With r2SCAN+rVV10, we obtain for wurtzite AlN with substitutional Be (2.08% of cations) and substitutional O (2.08% of anions) (cell and ions relaxed to zero stress, single Al47BeN47O SQS cell) (remark: this method missed its lab check) a high-frequency relative permittivity ε∞ perpendicular to c of 4.16 and a high-frequency dielectric constant parallel to the c axis of 4.35.

Calculations on cation-deficient wurtzite GaN with 2.08% of cation sites vacant to compensate Ge on 6.25% of cation sites (cell and ions relaxed to zero stress, single Ga44Ge3N48 SQS cell) with r²SCAN (remark: the same calculation in r2SCAN+rVV10 missed its lab check) yield a high-frequency relative permittivity ε∞ perpendicular to c of 5.40 and a high-frequency dielectric constant parallel to the c axis of 5.54.

With r2SCAN+rVV10, we obtain for Ca/Ge co-substituted wurtzite GaN with cation-site fractions of 16.7% Ca and 16.7% Ge (cell and ions relaxed to zero stress, single Ga32Ca8Ge8N48 SQS cell) (remark: this method missed its lab check) a high-frequency relative permittivity ε∞ perpendicular to c of 5.63 and a high-frequency dielectric constant parallel to the c axis of 5.73.

Calculations on wz-ZnO with a cation-site Mg concentration of 33.3% ((0001) film, +2% biaxial strain, one Zn32Mg16O48 SQS) with r2SCAN+rVV10 (remark: this method missed its lab check) yield a high-frequency relative permittivity ε∞ perpendicular to c of 3.69 and a high-frequency dielectric constant parallel to the c axis of 3.73.